DFT results

| Formula | Case | Theory | Remark | Lowest principal value of the elastic dipole (positive if it expands the crystal) (charge +1, Fermi level at the valence band top) [eV] | Middle principal value of the elastic dipole (positive if it expands the crystal) (charge +1, Fermi level at the valence band top) [eV] | Highest principal value of the elastic dipole (positive if it expands the crystal) (charge +1, Fermi level at the valence band top) [eV] |
|---|---|---|---|---|---|---|
| wurtzite AlN | carbon-for-aluminum substitution, in its lowest form at each charge | DFT (r2SCAN) | not checked against measurements | -19.7 | -19.7 | -9.4 |